Computed values

Q: What does HISS give for Ga3AsSb2 in I-4m2?
A: The calculated E$_{g}$ (direct) is 0.939 eV.